With PBEsol on r2SCAN+rVV10 geometries, we obtain for an antipolar Pbca Hf₀.₅Zr₀.₅O₂ (011) slab in vacuum (3 cation layers) (indexed on a 10.0 × 5.2 × 5.1 Å cell, Hf and Zr in alternate planes, bare) (remark: not checked against measurements; the film left that phase as it relaxed, and what it became depends on the search) a magnitude of the difference between its faces' vacuum levels of 0.02 eV.